Computed values

When KNaTe (P63/mmc) is calculated with r2SCAN+rVV10, the formation energy per atom is -1.17 eV/atom.
We ran r2SCAN on fluorite-type ScH2 (Fm-3m, #225) and found that its formation energy per atom is -0.75 eV/atom. Experimentally, ScH2 (Fm-3m) has a formation enthalpy of -200 kJ/mol.